With r2SCAN, we obtain for PbSO4 in I41/amd a volume of 14.7 Å³ per atom.
With r2SCAN, we obtain for Co₂GeS₄ in #111 a calculated least direct gap of 0.78 eV.
With a learned potential, which relaxed it where DFT didn't, we obtain for Pb₂TlKS₃ in #9 a volume, as a learned potential alone relaxes it of 29.64 Å³ per atom, a formation energy, as a learned potential alone relaxes it of -0.610 eV per atom and an energy above rivals, as a learned potential alone relaxes it of 30 meV per atom.
Calculations on Al₃CuNi₄ in #166 with r2SCAN yield a shear modulus of 54 GPa and a Young's modulus of 146 GPa.